Q: What does scalar-relativistic Hartree-Fock give for an isolated pair of neutral Se and Zr atoms (lowest electronic state found, relative to the separate atoms) (remark: not checked against measurements)?
A: The interaction energy (0.3 Å apart) is 8632.6 eV, the interaction energy (0.35 Å apart) is 5819.4 eV, the interaction energy (0.4 Å apart) is 4027.3 eV, the interaction energy (0.45 Å apart) is 2904.8 eV, the interaction energy (0.5 Å apart) is 2159.8 eV and the interaction energy (0.6 Å apart) is 1146.3 eV.

Q: What does scalar-relativistic LDA give for a two-atom system of uncharged F and Ta in free space (lowest-energy electronic solution found, vs. two non-interacting atoms) (remark: not checked against measurements; lacks spin-orbit coupling, which matters here)?
A: The interaction energy (0.8 Å apart) is 158.9 eV, the interaction energy (0.9 Å apart) is 91.13 eV, the interaction energy (1 Å apart) is 51.58 eV, the interaction energy (1.1 Å apart) is 27.69 eV, the interaction energy (1.2 Å apart) is 12.83 eV and the interaction energy (1.3 Å apart) is 3.616 eV.

Task: estimate the scalar-relativistic Hartree-Fock result for a two-atom system of uncharged Li and Be in free space (lowest-energy electronic solution found, vs. two non-interacting atoms) (remark: not checked against measurements).
Answer: interaction energy (1.2 Å apart) 5.440 eV, interaction energy (1.3 Å apart) 4.418 eV, interaction energy (1.4 Å apart) 3.622 eV, interaction energy (1.5 Å apart) 2.805 eV, interaction energy (1.6 Å apart) 2.107 eV and interaction energy (1.8 Å apart) 1.192 eV

Q: What does scalar-relativistic PBE0 give for a two-atom system of uncharged N and Xe in free space (lowest-energy electronic solution found, vs. two non-interacting atoms) (remark: not checked against measurements)?
A: The interaction energy (0.2 Å apart) is 7022.5 eV, the interaction energy (0.25 Å apart) is 4338.3 eV, the interaction energy (0.3 Å apart) is 2860.5 eV, the interaction energy (0.35 Å apart) is 1995.4 eV, the interaction energy (0.4 Å apart) is 1444.1 eV and the interaction energy (0.45 Å apart) is 1061.7 eV.

Q: What does scalar-relativistic CCSD(T) give for a two-atom system of uncharged Tc and Lu in free space (lowest-energy electronic solution found, vs. two non-interacting atoms) (remark: not checked against measurements)?
A: The interaction energy (0.9 Å apart) is 344.5 eV, the interaction energy (1 Å apart) is 204.0 eV, the interaction energy (1.1 Å apart) is 122.0 eV, the interaction energy (1.2 Å apart) is 73.23 eV, the interaction energy (1.3 Å apart) is 43.50 eV and the interaction energy (1.4 Å apart) is 25.17 eV.

Q: What does scalar-relativistic ωB97M-V give for a two-atom system of uncharged F and Ir in free space (lowest-energy electronic solution found, vs. two non-interacting atoms) (remark: not checked against measurements)?
A: The interaction energy (0.2 Å apart) is 10770.2 eV, the interaction energy (0.25 Å apart) is 6641.4 eV, the interaction energy (0.3 Å apart) is 4274.9 eV, the interaction energy (0.35 Å apart) is 2846.9 eV, the interaction energy (0.4 Å apart) is 1971.6 eV and the interaction energy (0.45 Å apart) is 1407.6 eV.

Q: What does scalar-relativistic CCSD(T) give for a two-atom system of uncharged Cr and Tc in free space (lowest-energy electronic solution found, vs. two non-interacting atoms) (remark: not checked against measurements)?
A: The interaction energy (1.3 Å apart) is 15.83 eV and the interaction energy (1.8 Å apart) is -1.274 eV.

Task: estimate the scalar-relativistic Hartree-Fock result for a two-atom system of uncharged O and Re in free space (lowest-energy electronic solution found, vs. two non-interacting atoms) (remark: not checked against measurements).
Answer: interaction energy (0.2 Å apart) 9374.0 eV, interaction energy (0.25 Å apart) 5750.4 eV, interaction energy (0.3 Å apart) 3733.1 eV, interaction energy (0.35 Å apart) 2488.3 eV, interaction energy (0.4 Å apart) 1712.4 eV and interaction energy (0.45 Å apart) 1216.2 eV

Task: estimate the scalar-relativistic CCSD(T) result for an isolated pair of neutral He and B atoms (lowest electronic state found, relative to the separate atoms) (remark: not checked against measurements).
Answer: interaction energy (0.6 Å apart) 24.23 eV, interaction energy (0.7 Å apart) 14.15 eV, interaction energy (0.8 Å apart) 8.649 eV, interaction energy (0.9 Å apart) 5.632 eV, interaction energy (1 Å apart) 3.938 eV and interaction energy (1.1 Å apart) 2.929 eV

Q: What does scalar-relativistic PBE0 give for a two-atom system of uncharged Zn and Ge in free space (lowest-energy electronic solution found, vs. two non-interacting atoms) (remark: not checked against measurements)?
A: The interaction energy (2 Å apart) is 0.059 eV and the interaction energy (2.2 Å apart) is -0.653 eV.

Q: What does scalar-relativistic Hartree-Fock give for a two-atom system of uncharged P and Kr in free space (lowest-energy electronic solution found, vs. two non-interacting atoms) (remark: not checked against measurements)?
A: The interaction energy (0.2 Å apart) is 10141.5 eV, the interaction energy (0.25 Å apart) is 6264.6 eV, the interaction energy (0.3 Å apart) is 4071.7 eV, the interaction energy (0.35 Å apart) is 2788.1 eV, the interaction energy (0.4 Å apart) is 2001.1 eV and the interaction energy (0.45 Å apart) is 1487.9 eV.

Q: What does scalar-relativistic PBE0 give for a two-atom system of uncharged He and Lu in free space (lowest-energy electronic solution found, vs. two non-interacting atoms) (remark: not checked against measurements)?
A: The interaction energy (1.4 Å apart) is 4.497 eV, the interaction energy (1.5 Å apart) is 3.008 eV, the interaction energy (1.6 Å apart) is 2.039 eV, the interaction energy (1.8 Å apart) is 1.012 eV, the interaction energy (2 Å apart) is 0.578 eV and the interaction energy (2.2 Å apart) is 0.373 eV.